Within DFT-PBEsol, Pb3S2Se (C2/c) (remark: without LO-TO splitting) is found to have a top zone-centre optical mode of 208 cm⁻¹. Within SevenNet-l3i5 (machine-learned potential), Ni2VSi2 (I4/mmm) (remark: without LO-TO splitting) is found to have a top zone-centre optical mode of 580 cm⁻¹. LiAg2PCl6 (R3) was studied in PET-MAD-S 1.6 (machine-learned potential) (remark: without LO-TO splitting), where its top zone-centre optical mode equals 480 cm⁻¹. Within PET-OMat-S (machine-learned potential), Ga5AlCu2Ce2 (Amm2) (remark: without LO-TO splitting) is found to have a top zone-centre optical mode of 338 cm⁻¹. RhLiCs2F6 (Fm-3m) was studied in DFT (LDA) (remark: without LO-TO splitting), where its top zone-centre optical mode equals 501 cm⁻¹. Within PET-OMat-S (machine-learned potential), FeAl2Mg2S6 (C2/m) (remark: without LO-TO splitting) is found to have a top zone-centre optical mode of 372 cm⁻¹. Within HSE03, Mg3Co2Y (P6/mmm) (remark: without LO-TO splitting) is found to have a top zone-centre optical mode of 407 cm⁻¹. HfTiFe3P2 (R3m) was studied in MACE-MPA-0 (machine-learned potential) (remark: without LO-TO splitting), where its top zone-centre optical mode equals 306 cm⁻¹.